First-principles data

PBEsol ΔSCF on r2SCAN+rVV10 geometries predicts that a C atom (in a molecule with no bond to the surface; bonded to H and 2 C; one of 2 alike) of intact adsorbed Ni(acac)2 on low-cristobalite SiO2 (101) facet terminated by single silanols at 4.9/nm² (adsorbed at a surface density of 0.61 × 10¹⁴ per cm²) (remark: its lab check passed, but had no case like this) has a C 1s binding energy (referenced to the vacuum level of the adsorbate-free surface, calibrated to one measured line) of 289.97 eV.

HSE06 ΔSCF on r2SCAN+rVV10 geometries gives a C atom (in C4H12NSi; bonded to 2 H, N and C; one of 2 alike) of the adsorbed product of the step SiH2(NEt2)2 → SiH2(NEt2)* + NEt2* on pristine monoclinic HfO2(-111) (adsorbed at a surface density of 0.76 × 10¹⁴ per cm²) (remark: its lab check passed, but had no case like this; the product may have lower forms) a C 1s binding energy (referenced to the vacuum level of the adsorbate-free surface, calibrated to one measured line) of 291.28 eV.

PBEsol ΔSCF on r2SCAN+rVV10 geometries gives a C atom (in C4H12O4Ti; bonded to 3 H and O; C-O 1.40 Å; one of 3 alike) of reacted Ti(OMe)4 (turned into C4H13O5Ti (with OH from the slab, on Si)) on dimerized Si(100) (2×1) fully covered by OH/H pairs, one per dimer, with the OH groups in line along one side of the row (adsorbed at a surface density of 0.85 × 10¹⁴ per cm²) (remark: its lab check passed, but had no case like this; the surface is metastable, as it has a lower form; other products may be lower) a C 1s binding energy (referenced to the vacuum level of the adsorbate-free surface, calibrated to one measured line) of 291.27 eV.

r2SCAN ΔSCF on r2SCAN+rVV10 geometries gives a C atom (bonded to O and Co; one of 2 alike) of intact adsorbed CoCp(CO)2 on bare Ge(100) slab with p(2×2) dimer buckling (adsorbed at a surface density of 0.78 × 10¹⁴ per cm²) (remark: its lab check passed, but had no case like this; less sure, as electrons probably drifted into a level that the hole pulls down) a C 1s binding energy (referenced to the vacuum level of the adsorbate-free surface, calibrated to one measured line) of 292.44 eV.

r2SCAN ΔSCF on r2SCAN+rVV10 geometries gives a C atom (bonded to H and 2 C, and to Mo of the surface; C-C 1.44 to 1.45 Å, C-surface Mo 2.61 Å) of intact adsorbed NiCp2 on clean Mo(110) (adsorbed at a surface density of 0.89 × 10¹⁴ per cm²) (remark: its lab check passed, but had no case like this; partly dissociated, with a bond stretched by over 18%; at best metastable, as a reacted form is lower) a C 1s core-level binding energy relative to E_F (calibrated against one experimental peak) of 284.45 eV.